DFT results

Compound, Space group, Functional, E_f [eV/atom], observed
Hg4AsI, P4/nbm, r²SCAN+rVV10, -0.01, -
Zn2Be3Se5, C2, r²SCANh, -0.93, -
Sr3Ga2N4, Pnna, DFT-HSE06, -0.63, -
Ca4MnSe5, R-3m, r²SCAN+rVV10, -2.03, -
ScNi4Si, Cmmm, DFT-r2SCAN, -0.58, -
NdIn2Bi, P4/mmm, r²SCAN+rVV10, -0.57, -
RbInSn2Br6, Pmc21, r²SCAN+rVV10, -1.04, -
CaBi2I4, P21/m, r²SCAN+rVV10, -0.96, -
MnI2·2H2O, Immm, r²SCAN+rVV10, -0.97, MnI2(H2O)2 (phase not stated): formation enthalpy = -0.9704 eV/atom (298 K)
Sr2HoNbO6, I4/m, DFT-r2SCAN, -3.40, -
CuHg2InSe4, Cm, r²SCAN+rVV10, -0.36, -
KRuWO6, F-43m, DFT-r2SCAN, -1.78, -
K2MoO4 (potassium molybdate), Fd-3m, DFT-r2SCAN, -2.24, K2MoO4 (C2/m): formation enthalpy = -1498.7 kJ/mol (298 K)
ordered VBr2.5Cl0.5, Cm, r²SCAN+U+rVV10, -1.12, -
CuMn2F6, P42/mnm, r²SCAN+U, -2.56, -
Rb(ClO4)He, F-43m, DFT-r2SCAN, -0.61, -
Pd6Si2B, P-62m, DFT-r2SCAN, -0.49, -
WICl2, Amm2, HSE06+D3, -0.57, -
ScIBr, P-1, r²SCAN+rVV10, -1.53, -
VCoAs, F-43m, DFT-r2SCAN, -0.38, -
Bi2Sb2Te3Se3, R-3m, r²SCAN+D4, -0.28, -
La2HgF8, Immm, DFT-r2SCAN, -3.64, -
GdC4, Immm, DFT-r2SCAN, -0.07, -
Zr2Ti3CuSb3, P63/mcm, r²SCAN+rVV10, -0.59, -